Computed values

Calculations on a surface O atom (bonded to 3 Mo, and to Hf of the adsorbate; 0.1 Å above the adsorbate-free surface's top heavy atom; one of 2 alike) beside reacted Hf(NEtMe)4 (split into C9H24HfN3 (on Mo and O) and C3H8N (on Mo)) on O(2×1)/Mo(110) with threefold-hollow adsorption at θ_O = 0.5 (coverage 0.55 per nm²) with r²SCAN+rVV10 (remark: other products may be lower) yield a min. O-Mo bond distance of 2.05 Å, an O-Mo bond length (max) of 2.18 Å and a surface–adsorbate O–Hf bond length of 2.23 Å.